| Compound | Case | Theory | Remark | Net Bader charge per area of the lower W [e/nm²] | Net Bader charge per area of the upper Ir [e/nm²] |
|---|---|---|---|---|---|
| the bcc W(110) / fcc Ir(111) junction | listed from the bottom up, matched at 14:15 surface cells, strained by up to 1.4%, each crystal's close-packed rows turned from the last one's by 11° | DFT (r2SCAN) | an idealized interface | 5.2 | -5.2 |